Calculated properties

r²SCAN gives Y5Ir3 [P63/mcm] a volume-normalized absorption cross section of a small nanosphere in water (400–700 nm) of 15 μm²/μm³ and a volume-normalized absorption cross section of a small nanosphere in water (700–1350 nm) of 4.4 μm²/μm³. r2SCAN+rVV10 predicts that C2H3KS3 [P21/c] has a stiffness coefficient c11 of 23.1 GPa, a stiffness coefficient c12 of 6.6 GPa, a stiffness coefficient c13 of 5.0 GPa, a stiffness coefficient c22 of 23.4 GPa, a stiffness coefficient c23 of 8.1 GPa and a stiffness coefficient c33 of 22.8 GPa.